Calculations on a shorted ferroelectric capacitor with P4mm PbTiO3(001) meeting the terminal Co plane of CoAl(001) at both interfaces (16 cation planes thick, ending in TiO2 below and PbO above, CsCl-type CoAl strained to fit the film, abrupt single-domain model, polarized away from the top interface, planes counted from the interface that the polarization points away from) with r2SCAN+rVV10 (remark: not checked against measurements) yield a N(EF) in cation plane 13 of 0.0040 per eV per cation, a N(EF) in cation plane 14 of 0.43 per eV per cation, a N(EF) in cation plane 15 of 0.0081 per eV per cation and a N(EF) in cation plane 16 of 0.22 per eV per cation. Calculations on an atomic S adsorbate on a bare monoclinic HfO2(-111) slab (coverage of 0.76 nm⁻²) with RPBE-D3//r2SCAN+rVV10 (remark: not checked against measurements) yield an adsorption energy (negative if bound) of -2.32 eV. Calculations on the reaction H2(g) + Cl* → H* + HCl(g) (exchange with a surface group; the molecule's H atom bonds to the surface group's Cl atom, and the rest of the molecule stays on the surface) at a surface Ga atom on (110) face of GaP, otherwise bare (H adsorbed on a neighboring P atom, simulation cell of 1.25 nm²) with HSE06-D3(BJ)//r2SCAN+rVV10 (remark: not checked against measurements; includes a rearrangement of the surface; that state lies past the path's highest saddle) yield an energy of adsorption of the unreacted species (exothermic taken as negative) of -0.17 eV. Calculations on a Sb atom (in C5H14OSbSiTe; bonded to O and Te, and to O of the surface) of the adsorbed product of the step O-Sb(OEt)2* + Te(SiMe3)2 → O-Sb(OEt)(Te(SiMe3))* + SiMe3(OEt) (earlier: Sb(OEt)3 binds at O-H and loses OEt as EtOH) on hydroxylated α-cristobalite SiO2(101) (single silanols, 4.9 OH/nm²) (surface coverage 0.61 nm⁻²) with r2SCAN ΔSCF on r2SCAN+rVV10 geometries (remark: not checked against measurements; the product may have lower forms; less sure, as electrons probably drifted into a level that the hole pulls down) yield a core-level Sb 3d5/2 binding-energy shift (relative to Sb bonded to 3 O in gaseous Sb(OEt)3) of -0.13 eV and a final-state (screening) part of the Sb 3d5/2 shift (relative to Sb bonded to 3 O in gaseous Sb(OEt)3) of -1.09 eV. With harmonic transition-state theory on optB88-vdW//rev-vdW-DF2, we obtain for the reaction Al(CH3)(Cp)* → Al(CH3)* + (Cp)* on Al/Ru-terminated RuAl(110) (remark: the same calculation in rev-vdW-DF2 missed its lab check on barriers) a log10 kb (s⁻¹ per site, unit coverages) at 300 °C of 8.5. Calculations on a Bi-on-Si substitution in sinoite (Si2N2O) (ground-state configuration in each charge state) with HSE06 hybrid DFT (remark: a doubtful state; not checked against measurements) yield a relaxation volume (charge state -1, electron reservoir at the VBM) of 18.1 Å^3, a relaxation volume (charge state -1, electron reservoir at the CBM) of 8.8 Å^3, a strain derivative of the defect formation energy, dE_f/dε, for biaxial tension in the (001) plane, q = -1, EF at the VBM of -322 meV/% and a formation energy change per unit tensile strain under [100] uniaxial stress, q = -1, EF at the valence band maximum of -201 meV/%. Calculations on a Ga atom (bonded to 5 O at 1.83 to 2.29 Å) in amorphous In-Ga oxide (In:Ga = 2:1) (defect-free, quenched sample 3) with r2SCAN with semicore states (remark: such values missed their lab check; a learned potential made the glass) yield a ⁷¹Ga quadrupolar coupling constant C_Q of 28.9 MHz. Calculations on a regular Si-O bond near the interface of SiO2 on the polar faces of GaN (1.3 Å into the amorphous SiO2 from interface 1, the Ga face, (0001), of GaN against SiO2, total charge 0, reaction: among the atoms of Si-O + HCl, a step that breaks O-H and forms O-H) with HISS (remark: one path at one site in one model; not checked against measurements) yield a reaction energy, ΔE of -0.25 eV. With B3LYP-D4/C-PCM, we obtain for the first TS on the Al–O cleavage pathway for attack of HF together with H3O⁺ on the Al2O3 model cluster AlCl2(H2O)-OAl(OH)2(H2O) in water (3 further explicit waters, etchant at 1 mol/L, its parts already together, a path on which the metal first binds the new group; at this point: Al-F forms and H transfer) an Al(central)–O(leaving) bond length of 1.793 angstrom, an imaginary frequency magnitude of 162 cm⁻¹, an Al-F distance (forming bond) of 2.543 angstrom and an angle between the incoming and leaving groups at the reaction center of 79 degrees. With r2SCAN + Kubo-Greenwood on PBEsol geometries, we obtain for randomly distributed substitutional W on Ir sites in IrAl (No. 221) (2.8 defects per 100 lattice sites, i.e. 6% of the Ir sublattice, static lattice, directionally averaged) (remark: the extrapolation to zero broadening is over 20% unsure; spin-orbit coupling, which is left out, would probably raise it) a ρ_res of 39.8 micro-ohm cm and a residual resistivity per unit defect concentration of 14 μΩ cm per % of sites. Calculations on CuH adsorbed on θ-CuAl2(101) (Al/Cu-terminated) with rev-vdW-DF2 (remark: this method missed its lab check) yield an E_f relative to Cu(s) and H2(g) of -0.10 eV. Calculations on the etch step CF3I(g) → CF3 (on 1 O) + I (on 2 Zn) (CF3I breaking its C-I bond) on bare wurtzite ZnO(10-10) (1.34 nm² cell) with transition-state theory on rev-vdW-DF2//r2SCAN+rVV10 (remark: not checked against measurements) yield a log₁₀[r(1 Torr, 250 °C)/s⁻¹] for reaction from the gas phase (r per free site) of -6.1, a log₁₀[r(1 Torr, 600 °C)/s⁻¹] for reaction from the gas phase (r per free site) of -3.0, a log10 k (k in s⁻¹, reaction from the adsorbed state, 25 °C) of -13.5, a log10 k (k in s⁻¹, reaction from the adsorbed state, 250 °C) of -2.3 and a log10 k (k in s⁻¹, reaction from the adsorbed state, 600 °C) of 3.7. With HSE06 on r2SCAN geometries, we obtain for an O atom (bonded to 2 Ga and 1 Zn; 3.14 Å from the defect) at an O vacancy holding one H (charge -1; as H on metal; the missing O was bonded to 2 Ga and 1 Zn; nearest metals Ga at 1.5 Å, Ga at 1.7 Å, Zn at 2.1 Å, Zn at 3.2 Å and Zn at 3.4 Å) in a-In–Ga–Zn–O with cation ratio In:Ga:Zn = 1:1:2 (remark: such values missed their lab check; a learned potential made the glass; metals trap two of the electrons, and in HSE06 such forms are almost never as stable as charge +1) a ¹⁷O quadrupolar coupling constant C_Q of 5.19 MHz. Calculations on Fe on Si's site in zinc-blende SiGe (F-43m) (an ordered alloy, charge 0, spin 2, about C3v symmetry, nucleus: Fe with 4 Ge at 2.42 to 2.47 Å, part of the defect and with the most spin) with PBEsol on HSE06 geometries (remark: not a gapped ground state in this method) yield an atomic spin population (Voronoi partitioning) of 3.257 electrons. With r2SCAN-D4/SMD//B3LYP-D4, we obtain for Ge–O bond cleavage of the Ge(GeH3)(OH)2–OGeH3 cluster (native GeOx model) by HF in water (with 3 extra explicit water molecules and 1 M etchant, via an associative route) (remark: this method missed its lab check; in ωB97M-V/SMD it lies below a neighboring minimum, so is no barrier from that side) a relative Gibbs energy of TS2 (2 H transfers, 25 °C, separated reactants = 0) of 33.6 kJ mol⁻¹ and a ΔG(separated reactants → H-transfer TS3) at 25 °C of 33.9 kJ mol⁻¹. With DD-r2SCAN, we obtain for a Ti-on-La substitution in A-type La2O3 (total magnetic moment 1 μB for q = 0 and 0 μB for q = -1, metastable configuration at q = -1) (remark: a lower electronic state was found; the host also self-traps holes; such values missed their lab check) an Eem for hole capture at q = -1 (vertical, if radiative) of 4.39 eV. With r2SCAN meta-GGA, we obtain for Y on Al's site next to a vacancy of Al in wurtzite AlN (P63mc) (charge -3) (remark: such values missed their lab check) an initial-state N 1s core-level binding-energy shift relative to the perfect crystal (single atom 1.9 Å from the defect center, lower value of the 2 inequivalent sites at that distance) of -2.84 eV, an initial-state ΔEB(N 1s) w.r.t. perfect crystal (one atom at r = 1.9 Å from defect center, higher-valued of 2 site types at this r) of -1.97 eV, a N 1s ΔBE (initial state, defective minus perfect crystal, 2-atom average at 2.8 Å from the defect center) of -1.81 eV, an initial-state shift in N 1s core-electron binding energy (ΔCEBE) from its perfect-crystal value, for a single atom 2.9 Å from the defect center of -2.78 eV, an initial-state shift in N 1s core-electron binding energy (ΔCEBE) from its perfect-crystal value, for a single atom 3.0 Å from the defect center of -2.77 eV and an initial-state shift in N 1s core-electron binding energy (ΔCEBE) from its perfect-crystal value, for a single atom 3.6 Å from the defect center of -1.77 eV. With HSE06 on r2SCAN geometries, we obtain for an H atom (neighbours In at 1.78 Å (which has 4 O), In at 2.10 Å (4 O), Zn at 2.19 Å (4 O); nearest O at 2.28 and 2.66 Å) at an O vacancy holding two H (charge 0; as two H on metals; the missing O was bonded to 1 In, 1 Ga and 2 Zn; nearest metals Ga at 1.8 Å, Zn at 2.1 Å, In at 2.4 Å, Zn at 2.6 Å and Ga at 3.3 Å) in a-In–Ga–Zn–O with cation ratio In:Ga:Zn = 1:1:4 (remark: such values missed their lab check, which had only other elements; a learned potential made the glass) a nuclear quadrupole coupling constant C_Q of ²H of 0.048 MHz and an asymmetry parameter of the nuclear quadrupole interaction of 0.59. With r2SCAN meta-GGA, we obtain for Cr substituting for Si at the C-core vacancy-type Frank partial dislocation in SiC (No. 186) (4H polytype, b = 1/4[0001], u = ⟨11-20⟩, stacking-fault plane (0001), lowest-energy core model found, linear defect density 1 per 12.3 Å) (remark: this method missed its lab check in Si) a segregation energy to the dislocation for charge state 0, sign chosen so that positive means attraction of 1.55 eV and a segregation energy to the dislocation for charge state -1, sign chosen so that positive means attraction of 2.20 eV. With HSE06 on r2SCAN geometries, we obtain for an In atom (neighbours O at 2.09, 2.10 and 2.13 Å; nearest metal Ga at 3.29 Å; 1.86 Å from the defect) with the most spin in its sphere at an O vacancy holding one H (charge 0; as H on metal; the missing O was bonded to 3 In and 1 Zn; nearest metals In at 1.9 Å, In at 2.4 Å, Zn at 2.5 Å, In at 2.6 Å and Zn at 3.6 Å) in a-In–Ga–Zn–O with cation ratio In:Ga:Zn = 4:2:3 (remark: a learned potential made the glass; it may ionize in a larger cell; this form is never the stable one in HSE06) a s contribution to the local spin moment in the PAW sphere of 0.238 electrons, a spin-up minus spin-down p occupancy of the atom's PAW sphere of 0.091 electrons and a d-projected spin population within the atomic PAW sphere of -0.001 electrons. Calculations on an O atom (bonded to 1 In, 1 Ga and 2 Zn at 1.88 to 2.27 Å) in a-In–Ga–Zn–O with cation ratio In:Ga:Zn = 1:3:2 (pristine, quenched model 6) with r2SCAN with semicore states (remark: such values missed their lab check; a learned potential made the glass) yield a ¹⁷O quadrupolar coupling constant C_Q of 3.11 MHz. With rev-vdW-DF2, we obtain for atomic Cl on Si-terminated Mo3Si(110) with 8.9 Cl per nm² preadsorbed (cell cross-section 1.35 nm^2) (remark: the layer rearranges into a higher form than its reference, and a lower one may exist) a shortest Cl-Mo distance (adsorbate Cl, surface Mo) of 2.33 angstrom. With HSE06 on r2SCAN geometries, we obtain for an O atom (bonded to 2 In and 2 Zn; 2.96 Å from the defect) at an O vacancy holding one H (charge +1; as H on metal; the missing O was bonded to 2 In and 2 Zn; nearest metals Zn at 1.9 Å, In at 2.1 Å, In at 2.2 Å, Zn at 2.3 Å and Zn at 3.0 Å) in amorphous ternary oxide containing indium and zinc in a mole ratio of 1 to 1 (remark: such values missed their lab check; a learned potential made the glass; the sign means little, as η is near 1) a ¹⁷O quadrupolar coupling constant C_Q of 3.53 MHz. With rev-vdW-DF2, we obtain for the surface reaction CH3OH(ads) → CH3(ads) + OH(ads) on CH2CHCHCH2-covered Mo(110) (1.8 CH2CHCHCH2 per nm²) (cell cross-section 1.12 nm^2) (remark: this method missed its lab check on clean surfaces' barriers; the layer has a lower arrangement that the search missed) an activation barrier relative to the adsorbed reactant of 0.99 eV, a reverse Ea relative to isolated adsorbed products of 2.92 eV and a transition-state destabilisation relative to the clean surface, both energies referenced to the gas (positive = less stable) of 0.09 eV.